With r²SCAN+rVV10, we obtain for the (010) surface of K2CuCdSiAs3 [Pm] (remark: may be polar) an E_surf of 0.62 J/m².
With r2SCAN, we obtain for the (101) face of BiPbBa2O6 [C2/m] an E_surf of 0.67 J/m².
With r2SCAN, we obtain for the (0001) face of Zn4Ca3ON4 [R-3m] an E_surf of 0.92 J/m².
Calculations on the (0001) face of Al3Tc3Hf2Sc4 [P-3m1] with r2SCAN yield an E_surf of 1.79 J/m².
With r2SCAN, we obtain for the (02-21) face of paraelectric TaLiO3 an E_surf of 1.29 J/m².
With r²SCAN+rVV10, we obtain for the (100) face of RuAsSe [P2_1/c] an E_surf of 1.09 J/m².
With r2SCAN, we obtain for the (401) face of MgSiAs2 [C222] an E_surf of 0.76 J/m².
Calculations on the (001) face of GeS2 [P4_2/nmc] with r²SCAN+rVV10 yield an E_surf of 0.15 J/m².
With r²SCAN+rVV10, we obtain for the (10-2) face of SbTe4 [C2/m] (remark: perhaps lowered by a distortion) an E_surf of 0.25 J/m².
Calculations on the (10-11) face of SrSi4O9 [P-6c2] with r2SCAN (remark: perhaps lowered by a distortion) yield an E_surf of 1.37 J/m².
Calculations on the (001) face of Sc3Cu2AgSe6 [C2/m] with r2SCAN yield an E_surf of 0.37 J/m².
Calculations on the (110) face of Zr6ON2 [Pnnm] with r2SCAN yield an E_surf of 2.01 J/m².
Calculations on the (150) face of V2TiB4 [Immm] with r2SCAN yield an E_surf of 3.62 J/m².
Calculations on the (210) face of AlGaMgO4 [P4_122] with r2SCAN yield an E_surf of 1.56 J/m².
With r2SCAN, we obtain for the (100) surface of Sr6Sn2NH [Fm-3m] (remark: may be polar) an E_surf of 0.80 J/m².
With r2SCAN, we obtain for the (001) face of Mo5SrO8 [P2_1/c] an E_surf of 1.12 J/m².
Calculations on the (001) surface of NaBiS2 [C2/c] with r2SCAN yield an E_surf of 0.29 J/m².
Calculations on the (21-30) face of VSe [P6_3/mmc] with r2SCAN (remark: may be polar) yield an E_surf of 1.41 J/m².
Calculations on the (101) surface of Cu2InBSe4 [I-4] with r2SCAN yield an E_surf of 0.31 J/m².
Calculations on the (10-14) surface of 3R-CaSi2 [R-3m] with r²SCAN+rVV10 yield an E_surf of 1.06 J/m².
Calculations on the (01-13) face of ZnGe4Te5 [P3m1] with r2SCAN yield an E_surf of 0.30 J/m².
Calculations on the (100) face of Li3PS4 [Pna2_1] with r2SCAN yield an E_surf of 0.27 J/m².
With r2SCAN, we obtain for the (001) face of TaTiB2 [Pmmm] an E_surf of 3.10 J/m².
Calculations on the (110) face of HgK2GeTe4 [I-42m] with r2SCAN yield an E_surf of 0.21 J/m².
Calculations on the (011) face of Al3GaZn12Sb8Te10 [P1] with r2SCAN (remark: may be polar) yield an E_surf of 0.42 J/m².
Calculations on the (103) face of Be2GeSiN4 [I-42m] with r2SCAN yield an E_surf of 2.91 J/m².
With r2SCAN, we obtain for the (201) face of PbCa2SrSe4 [P4/mmm] an E_surf of 0.53 J/m².
Calculations on the (010) surface of SiS [Cmc21] with r²SCAN+D4 yield an E_surf of 0.11 J/m².
With r2SCAN, we obtain for the (131) face of Zr4MgN6 [C2/m] an E_surf of 1.26 J/m².
With r²SCAN+rVV10, we obtain for the (20-21) face of AlGaSi2As2 [P6_3mc] (remark: may be polar) an E_surf of 1.22 J/m².
With r2SCAN, we obtain for the (021) face of Sc2AgTlTe4 [Cmcm] an E_surf of 0.24 J/m².
With r²SCAN+rVV10, we obtain for the (20-21) face of Ag3Sr6TlTe14 [P6_3/mcm] (remark: may be polar) an E_surf of 0.53 J/m².